4H-carborundum by RPA@r2SCAN => formation energy from the elements -0.34 eV atom⁻¹ [experiment: formation enthalpy -66.6 kJ/mol, or -0.345 eV/atom (4H)]
Y3CuSi2Al3 (P-62m) by HSE06 hybrid DFT => formation energy from the elements -0.71 eV atom⁻¹
In5N2As3 (I-4m2) by r2SCAN+D3(BJ)-ATM => formation energy from the elements -0.13 eV atom⁻¹
BiGeTe2 (R-3m) by GGA-PBEsol => formation energy from the elements -0.06 eV atom⁻¹
Sr2ZnGa3 (Cm) by DFT-LDA (remark: doubtful: it includes the strain energy of another functional's geometry) => formation energy from the elements -0.47 eV atom⁻¹
NaInS2 (R-3m) by RPA@r2SCAN => formation energy from the elements -1.19 eV atom⁻¹
RbTlI2 (R3m) by r2SCAN meta-GGA => formation energy from the elements -1.34 eV atom⁻¹
La3Tl3Se2STe3 (Cm) by GGA-PBEsol => formation energy from the elements -1.26 eV atom⁻¹
Ti3Si (Pm-3n) by SevenNet-0 (machine-learned potential) => formation energy from the elements -0.55 eV atom⁻¹
Ag2GaBTe2Se2 (C2) by optB88-vdW (remark: doubtful: it includes the strain energy of another functional's geometry) => formation energy from the elements -0.11 eV atom⁻¹
VNb2C2 (R-3m) by HSE06 hybrid DFT (remark: doubtful: it includes the strain energy of another functional's geometry) => formation energy from the elements -0.62 eV atom⁻¹
φ-AgIn2 (I4/mcm) by TM => formation energy from the elements -0.05 eV atom⁻¹